Simulation summary

Zn₄ZrSb₂As₂ (P4/mmm)
functional: PBEsol
remark: doubtful: the k-mesh, or the interpolation on it, may be too coarse
lattice constant a: 3.933 Å
lattice constant c: 12.67 Å

Ga3AlN4 (P3m1), Zn substituting for Al, under +3% of biaxial strain in the (0001) plane, 1 in 4
functional: PBEsol
lattice constant a: 3.260 Å
lattice constant c: 10.16 Å
mean distance from the doped site to its 4 nearest neighbours: 2.039 Å
change in volume per atom: 0.369 %